Computed values

- SnGe3S2Te2 [Pm, #6], substitutional N impurity at the S site (N_{S}) (5-fold site), 1 in every 8 substituted: r2SCAN energy of substitution 1.72 eV
- Pt3Rh [I4/mmm, #139], substitutional Au impurity at the Rh site (Au_{Rh}), 1 in every 8 substituted: r2SCAN+rVV10 energy of substitution 0.46 eV